Task: estimate the HSE06 ΔSCF on r²SCAN+rVV10 geometries result for a C atom (in C6H10; bonded to 2 H and 2 C; one of 2 alike) of reacted 3-hexyne (turned into C7H13 (with CH3 from the slab, on Si)) on CH$_{3}$-terminated amorphous SiO$_{2}$ (4.1 Si-CH$_{3}$ nm⁻²) (at a coverage of 0.69/nm²) (remark: not checked against measurements; one small patch, and a learned potential made the glass; other products may be lower).
Answer: core-level C 1s binding-energy shift (relative to C bonded to 2 H and 2 C in gaseous hexyne) -1.84 eV